With r2SCAN, we obtain for substitutional Ru (Si site) at the (011) twin boundary of NiSi in the MnP structure (3.01 solute atoms per nm²) (remark: the solute changed the boundary's structure) a shortest Ru-Si distance of 2.41 Å, a shortest Ru-Ni distance of 2.50 Å, a Bader charge of the Ru solute of -0.36 e and an expansion normal to the boundary, relative to the clean one of 0.10 Å.